C4 Sb2 Ta5 (R-3m, rhombohedral) by r²SCAN → crystal density 11.99 g cm⁻³, E_hull (compound itself excluded from the hull) 76 meV atom⁻¹, E_coh 7.36 eV per atom, N(EF) 0.21 per eV per atom
strontium pyrotantalate (Cmc2_1, orthorhombic) by a learned potential, on slabs that it relaxed and DFT didn't → weighted surface energy ⟨γ⟩ from the Wulff construction (slabs optimised with an ML potential, not with DFT) 1.02 J/m^2, area fraction of the dominant facet family in the Wulff shape (MLIP-relaxed slabs, no DFT relaxation) 43 %, flatness of the equilibrium crystal shape from slabs relaxed with a machine-learning potential rather than DFT 1.91, Wulff shape elongation (MLIP-relaxed slabs, no DFT relaxation) 1.18, ECS sphericity from MLFF-relaxed slabs without DFT relaxation 0.83
Cl2 Cu1 Hg2 P1 (Fdd2, orthorhombic) by HSE06 → volume 28.2 Å³ per atom
Fe2 Si1 Ti1 (Fm-3m, cubic), start: HSE06 by G0W0 from HSE06 → Eg^dir − Eg (HSE06+G0W0) 0.02 eV
Mg4 Nb1 O48 P15 V4 (P1, triclinic) by r²SCAN+U → crystal density 3.06 g cm⁻³, E_hull (compound itself excluded from the hull) 40 meV atom⁻¹
MgZnSiO4 (Imma), interstitial H by r²SCAN (remark: in a cell of 28 atoms) → ΔV_rel(H_i) 11.3 Å3
Ge1 O6 Te1 Zn1 (P312, trigonal) by r²SCAN+U, scaled to measurement → r²SCAN+U emission energy Eem of Mn²⁺ 2.04 eV
Ba2Pt2ZnIn (P-4m2) by r²SCAN, harmonic → lowest Γ-point optical phonon frequency (r2SCAN, negative if imaginary) 54 cm^-1, largest vibrational wavenumber at the Brillouin-zone centre (r2SCAN, LO shift omitted) 157 cm^-1, softest cell-doubling zone-boundary phonon in r2SCAN (imaginary frequencies given as negative) 23 cm^-1, r²SCAN minimum phonon frequency (negative if imaginary, otherwise set to 0) 0 cm^-1, highest frequency in the r²SCAN phonon dispersion 160 cm^-1, avg. phonon freq. (DFT, r2SCAN) 89 cm^-1
ordered Mg0.25Cd0.25Zn0.5Te (I-4, tetragonal) by r²SCAN+rVV10 → volume 30.9 Å³ per atom
O12 P3 Ta1 Ti1 (R-3, rhombohedral) by r²SCAN → bulk modulus B 81 GPa
Al1 N1 O1 Zn1 (R32, rhombohedral) by r²SCAN → formation energy per atom -1.60 eV per atom
AgAsSe2 (C2/c) by r²SCAN+rVV10 → calculated energy gap 1.09 eV [measured: AgAsSe2 (rocksalt (B1), Fm-3m): band gap = 0.9 eV]
Al4SiC4 (P63mc) by r²SCAN → hydrogenic donor ionization energy ED 25.7 meV, donor Bohr radius 19.3 Å, static dielectric constant for point-charge screening 14.4
Al1 Hf1 Re3 Sc1 (P6_3mc, hexagonal) by PBEsol → bulk modulus B 215 GPa
Tm (Fm-3m), (311) surface by r²SCAN → WF 3.06 eV [measured: Tm (hcp, P63/mmc): work function = 3.12 eV (thermionic)]
B1 Be1 Li1 O4 Sr1 (P31c, trigonal) by r²SCAN → formation energy per atom -2.81 eV per atom
Ca2 Cu9 O36 Ru4 Ti8 (Immm, orthorhombic) by r²SCAN → modulus of rigidity 106 GPa, Young's modulus E 275 GPa
Na2BeSiSe4 (C2) by r²SCAN, averaged at 300 K, over all directions → average hole effective mass 0.69 m_0
Nb1 Rh1 (Pmma, orthorhombic) by r²SCAN, from the Fermi surface → mean plasma frequency 5.42 eV
Al5 Mo7 N14 (Cmcm, orthorhombic), (112) surface plane by PBEsol → specific surface energy 2.57 J/m^2
NdCuGe (P63/mmc) by r²SCAN → bulk modulus B 90 GPa
B3 O8 Tc1 (P2_12_12_1, orthorhombic) by r²SCAN+rVV10 → formation energy per atom -2.06 eV per atom
As2 Br2 Cd2 Si1 (I-42d, tetragonal) by r²SCAN+rVV10 → volume 27.1 Å³ per atom
Cu3 Pt4 (P6_3/mmc, hexagonal) by r²SCAN → total magnetic moment per atom 0.00 μ_B/atom